Simulation summary

| Compound | Functional | Shortest Ta_ads–Ta_surf distance [Å] | Nearest surface Al distance from adsorbate Ta [Å] | Ta–Cl bond length in the adsorbate [Å] |
|---|---|---|---|---|
| surface-bound TaCl2 on aluminum-terminated Al3Ta(110) | rev-vdW-DF2 | 2.70 | 2.85 | 2.35 |